Computed values

According to DFT (r2SCAN), an In atom (bonded to 5 O; 3.04 Å from the defect) at an O vacancy (charge 0; the missing O was bonded to 2 In and 1 Ga; nearest metals Ga at 1.7 Å, In at 2.0 Å, In at 2.5 Å, Zn at 2.9 Å and In at 3.0 Å) in amorphous InGaZnO4 (cooled at 270 K/ps) (remark: not checked against measurements; a learned potential made the glass; with the core hole its sign may differ) has an initial-state In 1s core-level binding energy shift relative to the In average in the defect-free film of 0.19 eV and an initial-state indium 1s core-electron binding energy minus that of the same atom without the defect of 0.13 eV.
At the r2SCAN+rVV10 on rescaled PBEsol geometries level, the step along [01-1] (that of faces tilted towards (111)) on the (211) surface of Mo in Im-3m (unreconstructed, one layer high, from the vicinal (433) surface with terraces 6.3 Å wide) (remark: such dipoles came out smaller than the few measured ones) shows a step dipole moment per repeat unit (positive when it reduces the work function) of 0.123 D.
According to HSE06 on r2SCAN+rVV10 geometries, zinc-blende-type ZnO alloyed with Mg at a cation fraction of 16.7% (stress-free, one quasi-random Zn40Mg8O48 cell) (remark: not checked against measurements) has an energy difference from the wurtzite phase, E − E$_{wurtzite}$ of 27.9 meV per formula unit.
According to r2SCAN on r2SCAN+rVV10 geometries, the reaction Si-N + HF → Si-F + H-N of one molecule with one Si-N bond in amorphous silicon nitride with excess silicon and 13 at.% incorporated H (SiN:H, simulated as Si$_{52}$N$_{56}$H$_{16}$) (at one 1.71 Å bond picked as typical, with the attacked Si bonded to 1 H and 3 N, and the leaving N to 3 Si at angles of 115° and 118° to the bond) (remark: barely checked against measurements; the glass is a bond-switching model; probably about 0.2 eV too low, to judge by coupled cluster on molecules; the attacked bond doesn't fully break) has a relative TS energy ΔE$_{TS}$ (w.r.t. the gas-phase reactant and guest-free glass) of 1.14 eV and a reaction barrier measured from the molecule's most stable state beside the bond of 1.05 eV.
At the PBE0-D3(BJ) level, the gas-phase reaction TaCl(NMe2)4 → Ta(NMe2)4 + Cl shows a length of the Ta-Cl bond to the dissociating ligand before dissociation of 2.459 Å, a total WMBO to the leaving ligand of 0.61, a relaxed bond stiffness (inverse compliance) of the bond being cleaved of 131 N/m, a Bader charge of the leaving ligand in the reactant of -0.72 e and a D$_{e}$ to unrelaxed fragments of 544 kJ mol⁻¹.
According to HSE06+D3(BJ)//r2SCAN+rVV10, an adsorbed Co monomer on ML 1T-SnS$_{2}$ (remark: the same calculation in r2SCAN+rVV10 missed its lab check on metal adatoms) has an E$_{b}$ of the adatom relative to the free atom (negative = bound) of -2.999 eV.
At the r2SCAN-D4//ωB97X-D3(BJ) level, the gas-phase reaction e + ZnCl(OAc) → OAc⁺ + ZnCl⁻ + e (ion-pair formation, rearranged cation) (remark: not checked against measurements) shows a thermochemical threshold at 0 K of 9.98 eV.
At the scalar-relativistic LDA level, the tantalum–bismuth neutral-atom pair in isolation (lowest electronic state found, head-on collision, by centre-of-mass energy) (remark: not checked against measurements; lacks spin-orbit coupling, which matters here) shows a r$_{min}$ at 1 eV of 1.999 Å, a r$_{min}$ at 3 eV of 1.934 Å, a r$_{min}$ at 10 eV of 1.788 Å, a r$_{min}$ at 30 eV of 1.572 Å and a r$_{min}$ at 100 eV of 1.291 Å.